HfSeTe, two-dimensional crystal / r2SCAN / D(E) averaged from about 0.2 eV below to about 0.2 eV above E_F 0.131 states/eV per atom
TaS2, two-dimensional crystal, two monolayers stacked with a 180° twist, sulfur above sulfur / PBEsol / D(E) averaged from about 0.2 eV below to about 0.2 eV above E_F 0.743 states/eV per atom